Simulation summary

We ran r2SCAN + T-matrix and Boltzmann transport on Sc_Zn in GaInZnO4 [R3m, #160] (ordered model, q = +1, n_def = 1×10²⁰ cm⁻³, without phonon-carrier scattering) (remark: this method missed its lab check on dopants that give free carriers; the defect's scattering is probably a little low; the real, disordered material conducts heat much less well) and found that its average rate of phonon scattering by defects at 0.5 THz is 0.0031 ns⁻¹, its average rate of phonon scattering by defects at 1 THz is 0.035 ns⁻¹, its average rate of phonon scattering by defects at 1.5 THz is 0.18 ns⁻¹, its average rate of phonon scattering by defects at 2 THz is 0.77 ns⁻¹, its average rate of phonon scattering by defects at 3 THz is 20 ns⁻¹ and its average rate of phonon scattering by defects at 4 THz is 15 ns⁻¹.
We ran RPBE on an isolated Cu atom on Ru(0001) precovered with 1 ML of fcc-site H (remark: the same calculation in r2SCAN+rVV10 missed its lab check on metal adatoms) and found that its atomic adsorption energy with respect to the isolated atom (negative means binding) is -1.888 eV.
When one impact of a neutral 25 eV Ar atom on clean Si(100) surface with the p(2×2) buckled-dimer reconstruction (incident along the normal, aimed at a point 0.1 Å from the middle of the widest gap between the top atoms, on a line that passes 2.00 Å from Si 1.4 Å below the top and 0.10 Å from Si 2.7 Å below the top, slab at 0 K, depths below the host's highest atom, negative above it) is calculated with r2SCAN molecular dynamics (remark: the slab is thin for this impact; one trajectory, not a mean), the depth of the projectile at t = 36 fs is 1.30 Å, the depth of the projectile at t = 50.5 fs is 1.71 Å, the depth of the projectile at t = 214.5 fs is 2.89 Å, the depth of the projectile at t = 382.5 fs is 1.62 Å, the depth of the projectile at t = 547.5 fs is -0.21 Å and the depth of the projectile at t = 682.5 fs is -2.75 Å.
We ran LDA on wurtzite GaN doped with 4.17% Nd on the cation sites (zero external stress, random alloy modelled by one Ga46Nd2N48 SQS) (remark: not checked against measurements) and found that its static relative permittivity εr normal to c at constant strain is 10.24 and its static dielectric constant along c at fixed strain is 11.34.
We ran ωB97M-V//ωB97X-D3(BJ) on the metathesis reaction MoF6(g) + SiH3N(CH3)2(g) → Mo(N(CH3)2)F5(g) + SiH3F(g) (remark: not checked against measurements) and found that its enthalpy of reaction at 298 K is -88.8 kJ mol⁻¹, its ΔG of reaction at 100 °C and 1 bar is -94.6 kJ mol⁻¹, its ΔG of reaction at 200 °C and 1 bar is -95.0 kJ mol⁻¹, its ΔG of reaction at 300 °C and 1 bar is -95.3 kJ mol⁻¹ and its ΔG of reaction at 400 °C and 1 bar is -95.4 kJ mol⁻¹.
We ran r2SCAN+rVV10 on the ligand transfer O* + SOCl2 → O-SOCl* + Cl*, which hands Cl to a top Zn atom (originally bonded to 3 O) on bare (10-10) face of hexagonal wurtzite ZnO (cell area 1.34 nm²) and found that its ZPE contribution to the adsorption energy of the unreacted adsorbed state is 0.01 eV and its zero-point energy correction to the reaction energy, from separated reactants to product is 0.03 eV.
We ran rev-vdW-DF2 with HSE06 band edges on Ni on In's site in InAl7N8 [Cm] (an ordered alloy, with the pure elements as reservoirs) (remark: not checked against measurements) and found that its energy of defect formation with the Fermi level at the gap centre is 1.32 eV and its most stable charge state with the Fermi level at midgap is 0.00 e.
When a parallel heterobilayer of PtSe2 on HfSe2 with AbC BcA stacking (stacking listed bottom to top, anions in uppercase, layers strained to a common in-plane lattice constant) is calculated with rev-vdW-DF2 (remark: not checked against measurements), the calculated band gap is 0.46 eV.
When Cl on O's site in monoclinic ZrO2 [P21/c] (charge +2, spin 1/2, on the O site with 3 Zr at a mean 2.09 Å, about C1 symmetry, nucleus: Cl with 2 O at 2.40 to 2.60 Å and 4 Zr at 2.45 to 2.95 Å, part of the defect, 2.4 Å from the atom with the most spin) is calculated with PBEsol on HSE06 geometries (remark: this charge is never the stable one; the isotropic part lacks core polarization; in a test radical the isotropic part was over 25% off the all-electron value), the Fermi contact term for ³⁵Cl is 32.1 MHz and the A_aniso(³⁵Cl) (A∥ = A_iso + 2A_aniso) is 36.2 MHz.
When the etch step (*O)2SiF2 + PF3(g) → (*O)SiF3 + *OPF2 (PF3 breaking the Si-O back bond; once the site has reacted with 1 HF) on amorphous SiO2 with 4.1 OH per nm² (at the Si that starts bonded to F at 1.57, F at 1.58, O at 1.60 and O at 1.61 Å, whose 1.61 Å bond breaks, 1.45 nm² cell) is calculated with transition-state theory on HSE06-D3(BJ)//r2SCAN+rVV10 with a ωB97M-V cluster correction (remark: r2SCAN+rVV10 missed its lab check on barriers; one patch of a glass that a learned potential made; one site of one small amorphous model; the surface is metastable, as it has a lower form), the log10 of the forward rate per vacant site (s⁻¹) from the gas at a reactant partial pressure of 1 Torr and 25 °C is -26.3, the log10 of the forward rate per vacant site (s⁻¹) from the gas at a reactant partial pressure of 1 Torr and 250 °C is -14.7, the log10 of the forward rate per vacant site (s⁻¹) from the gas at a reactant partial pressure of 1 Torr and 600 °C is -8.3, the log10 of the forward rate constant (s⁻¹) at 25 °C, starting from the adsorbed reactant is -24.5, the log10 of the forward rate constant (s⁻¹) at 250 °C, starting from the adsorbed reactant is -9.2 and the log10 of the forward rate constant (s⁻¹) at 600 °C, starting from the adsorbed reactant is -1.0.
When the gas-phase dissociative ionization e⁻ + Cu(OMe)2 → Cu(OMe) + OCH3⁺ (rearranged) + 2 e⁻ is calculated with ωB97M-V//ωB97X-D3(BJ) (remark: not checked against measurements; the double hybrid and the other functionals disagree), the thermodynamic threshold (T = 0 K) is 9.64 eV.
We ran r2SCAN+rVV10 on CoCp(CO)2 adsorbed on bare bixbyite In2O3(111) (non-dissociative adsorption, θ = 0.56 nm⁻²) and found that its adsorbate net charge from Bader analysis is 0.06 e and its change in vacuum level on adsorption is -0.83 eV.